Formula & Symmetry & Case & Theory & Remark & Result \\
\hline
hydroxylated monoclinic HfO2(-111), with 2.3 terminal OH and 2.3 bridging OH per nm² & - & C atom (bonded to H and 2 N; C-N 1.33 Å) of intact adsorbed 1,2,4-triazole, coverage 0.76 per nm² & r²SCAN+rVV10 & - & C–H bond length 1.08 angstrom; height above the topmost non-hydrogen atom of the adsorbate-free surface 2.3 angstrom \\
polar o-phase ZrO$_2$ (Pca2_1) doped with Y on 6.25% of cation sites, with 1.56% of the O sites vacant for charge compensation and a further 1.56% vacant uncompensated & - & zero stress, one Zr$_{30}$Y$_2$O$_{62}$ SQS supercell, best unconstrained minimum-energy path found for switching 32 f.u. & r²SCAN & not checked against measurements; a path that begins at a vacancy wasn't tried & ferroelectric switching energy barrier 33.6 meV per formula unit \\
splitting of chemisorbed SiBrI$_3$ into adsorbed SiBrI$_2$ and an iodine adatom on Si-terminated NbSi$_2$(10$\bar{1}$2) & - & - & optB88-vdW//rev-vdW-DF2 & not checked against measurements & ΔE$_{rxn}$ (species adsorbed separately) -1.57 eV \\
H-terminated Si(111) (one H per surface Si atom) & - & etch step (*Si)Si(OH)3 + H2O(g) + NH3(g) → *SiH + NH3(g) + Si(OH)4(g) (H2O breaking the last Si-Si back bond, with NH3 as the proton's relay; once the site has reacted with 2 H2O), 1.15 nm² supercell & HSE06-D3(BJ)//r²SCAN+rVV10 with a CCSD(T) cluster correction & r2SCAN+rVV10 missed its lab check on barriers; a higher saddle may lie on the way & activation energy from the adsorbed state 0.94 eV; energy of the transition state with respect to the infinitely separated reactants 0.01 eV \\
amorphous indium gallium oxide (3:1 In:Ga) with one O replaced by F & - & averaged over sites & r²SCAN & a learned potential made the glass; not checked against measurements & O vacancy filling energy relative to ½F$_2$ (q = +2 empty, q = +1 filled, E$_F$ at the CBM, negative if exothermic) -4.07 eV \\
gas-phase reaction Al(C2H5)2(CH3) → Al(C2H5)2 + CH3 & - & - & optB88-vdW//PBE0-D3(BJ) & not checked against measurements & ΔH$_r$(T = 298 K) 324.9 kJ mol⁻¹ \\
glassy InGaZnO$_4$ & - & Zn atom (bonded to 5 O; 3.51 Å from the defect) at an O vacancy (charge +2; the missing O was bonded to 1 In, 2 Ga and 1 Zn; nearest metals Ga at 2.3 Å, In at 2.4 Å, Ga at 2.5 Å, Ga at 2.8 Å and Zn at 2.9 Å) & r²SCAN & not checked against measurements; a learned potential made the glass; without the cell's charged background, about 0.2 eV higher per unit of positive charge; with the core hole its sign may differ & initial-state chemical shift of the Zn 1s binding energy from its mean in the defect-free film 0.61 eV; Zn 1s BE shift (initial state only, same atom, defective minus pristine) 0.72 eV \\
beta-gallium(III) oxide & C2/m & F incorporated on the O sublattice, charge +1, at a 3-fold site of O, Cs symmetry, atom: the defect's F, with 3 Ga as neighbours & r²SCAN & - & largest wavenumber from the one-atom partial Hessian (rest of the lattice frozen) 410 1/cm; middle principal Einstein frequency of the atom with the rest of the lattice held fixed 256 1/cm; ν̃_E (softest axis, all other atoms fixed) 239 1/cm \\
AlN (aluminum nitride) & P6$_3$mc & ordered alloy formed by replacing 1 out of every 4 Al atoms with Sc, wurtzite phase, neutral P3m1 Al$_3$ScN$_4$ cell with complete (0001) layers of Sc, sheared on the (10$\bar{1}$0) plane in the [$\bar{1}$2$\bar{1}$0] direction, remaining stresses relaxed to zero & r²SCAN & - & length of the most stretched Al–N bond at 17.5% shear strain 1.979 angstrom; length of the most stretched Al–N bond at 21% shear strain 1.987 angstrom; length of the most stretched Al–N bond at 22.8% shear strain 1.990 angstrom; length of the most stretched Al–N bond at 24.5% shear strain 1.992 angstrom \\
an extra Mg atom in amorphous SiOₓ with x = 1.5 & - & mean over cells' lowest sites & DD-PBE0 on r²SCAN geometries & not checked against measurements; the glass is a bond-switching model & (2+/0) defect level above the top of the valence band 2.70 eV \\
Si$_{0.5}$Ge$_{0.5}$(100)-(2×1) with its dimer atoms each bearing one H & - & etch step F2(g) → F (on a further Si) + F (on its neighbour Ge and the site's own Ge), with the surface's Ge-Ge (the named bond) parted (the first reaction of F2 near the Ge-Ge back bond of (*Ge)2(*SiH)GeH), surface unit cell of 1.22 nm² & RPBE//r²SCAN+rVV10 & not checked against measurements; one random arrangement of the alloy & energy of the product relative to the separated reactants -4.37 eV \\
am-SiO$_2$ with a surface OH concentration of 4.1 per nm² & - & C atom (in C2H7OSi; bonded to 3 H and Si; one of 2 alike) of the adsorbed product of the step O-SiMe2(NMe2)* + H2O → O-SiMe2(OH)* + HNMe2 (earlier: SiMe2(NMe2)2 binds at O-H and loses NMe2 as HNMe2), areal coverage of 0.69 per square nanometer & r²SCAN ΔSCF on r²SCAN+rVV10 geometries & its lab check passed, but had no case like this; one small patch, and a learned potential made the glass; the surface is metastable, as it has a lower form; the product may have lower forms & BE(C 1s) relative to E$_{vac}$ of the surface prior to adsorption (single-line experimental calibration) 289.94 eV \\